When the etch step (*Si)2SiF2 + HCl(g) → (*Si)SiClF2 + *SiH (HCl breaking the Si-Si back bond; once the site has reacted with 1 F2) on F-covered Si(111) with one adatom bound to each topmost Si (1.15 nm² cell) is calculated with rev-vdW-DF2//r2SCAN+rVV10 (remark: not checked against measurements; an adsorbed atom starts beneath the surface), the ΔE_ads prior to reaction (< 0 when bound) is -0.14 eV. When the etch step (*O)3SiF + H2S(g) → (*O)2SiF(SH) + *OH (H2S breaking the Si-O back bond) on α-cristobalite SiO₂(101) slab terminated by 4.9 single Si–OH groups per nm² of surface (1.63 nm² cell) is calculated with rev-vdW-DF2//r2SCAN+rVV10 (remark: not checked against measurements), the ΔE_ads prior to reaction (< 0 when bound) is -0.47 eV, the energy change on forming the product from the separated reactants is 1.13 eV and the reaction energy from separated reactants to product at the most favorable site found is 0.34 eV.